compound & system & method & remark & thermodynamically stable charge state at E$_{F}$ = E$_{VBM}$ of orthorhombic HfO$_{2}$ [e] & lowest-energy charge state with the Fermi level at the conduction-band minimum of orthorhombic HfO$_{2}$ [e] \\
\hline
an O vacancy near the interface of orthorhombic HfO2(100) on amorphous Al2O3 & 5.8 Å into the orthorhombic HfO2 from interface 2, at a site bonded to 3 Hf & HSE06 & one site in one model; shallow levels aren't counted & 2 & -2 \\
an O vacancy near the interface of orthorhombic HfO2(100) on amorphous SiO2 & 0.3 Å into the orthorhombic HfO2 from interface 1 & HISS & one site in one model; shallow levels aren't counted & 2 & -2 \\